DFT results

Calculations on intermetallic IrGaAl₂ (Cmcm) with r2SCAN yield a calculated band gap of 0.00 eV.
Calculations on barium gold telluride (BaAu₂Te₂) (I4/mmm) with PBEsol (remark: without LO-TO splitting) yield a highest zone-center phonon of 131 cm-1.
Calculations on titanium vanadium nitride (TiVN) (P3m1) with r2SCAN yield a resistivity from phonons at 300 K (in the basal plane) of 42.37 μΩ cm, a resistivity from phonons at 300 K (along c) of 30.71 μΩ cm, an electron-phonon coupling constant λ of 0.211 and an electrons' mean free path at 300 K of 7.408 nm.
Calculations on intermetallic Ta₃HfW₂ (P4/mmm) with RPA@r2SCAN yield a formation energy of 0.02 eV/atom.
Calculations on calcium silver oxide (CaAgO₂) (P4/mmm) with PBEsol yield a density of states within about 0.2 eV of the Fermi level of 0.152 states/eV per atom and a mean Fermi velocity of 8.235 10⁵ m/s.
With DD-r2SCANH, we obtain for C₃BrN (P2₁/m) (P = 2 GPa) a calculated band gap of 5.60 eV.
With PET-OMAD-S (machine-learned potential), we obtain for TiGe₃C₄ (P3m1) a lowest optical phonon at the zone centre (negative if imaginary) of 99.35 cm⁻¹, a mean lattice thermal conductivity at 300 K of 113.5 W/(m K), a lattice thermal conductivity across the c axis at 300 K of 138.6 W/(m K), a lattice thermal conductivity along the c axis at 300 K of 63.28 W/(m K) and a mean lattice thermal conductivity at 300 K with a single isotope of each element of 226.7 W/(m K).
With PBEsol, we obtain for lanthanum mercury sulfide (LaHgS₂) (Pmma) a density of states within about 0.2 eV of the Fermi level of 0.605 states/eV per atom.
With PET-MAD-S 1.6 (machine-learned potential), we obtain for cesium potassium telluride (CsK₃Te₂) (P-4m2) a formation energy of -1.24 eV/atom.
Calculations on zinc aluminum tin nitride (ZnAl₂SnN₄) (I-4) with PET-OMAD-S+D3(BJ) (machine-learned potential) yield a formation energy of -0.84 eV/atom.
Calculations on In₄PAs₂Sb (I-4) with r2SCAN yield a volume of 29.3 Å³/atom.
With PBEsol, we obtain for Li₂TeO₃ (P321) a lowest optical phonon at the zone centre (negative if imaginary) of -225.9 cm⁻¹, a mean electronic relative permittivity of 3.742, a long-wavelength refractive index (mean over directions) of 1.934 and a birefringence (extraordinary less ordinary index) of -0.139.
With PBEsol, we obtain for intermetallic BaAgCu (P-6m2) a resistivity times mean free path, ρλ (in the basal plane) of 18.29 10⁻¹⁶ Ω m² and a resistivity times mean free path, ρλ (along c) of 25.53 10⁻¹⁶ Ω m².
Calculations on strontium zirconium antimonide (SrZrSb) (I4/mmm) with HSE06 yield an elastic constant C33 of 62.08 GPa, an elastic constant C44 of 31.87 GPa, a Poisson's ratio (Hill average) of 0.231, a longitudinal speed of sound in a polycrystal of 3.985 km/s, a transverse speed of sound in a polycrystal of 2.356 km/s and an elastic Debye temperature of 250.9 K.
With optB88-vdW, we obtain for strontium bismuth oxide (Sr₂Bi₂O₇) (Imma) (-2.4% [001] uniaxial strain, lateral dimensions fixed) a calculated smallest direct gap of 0.322 eV.
Calculations on Lu₂O₂Te (P-3m1) (biaxially strained by +0.5% in the (10-10) plane) with PBEsol yield an energy relative to the unstrained cell of 0.577 meV/atom and a mean in-plane stress, positive in tension of 1.055 GPa.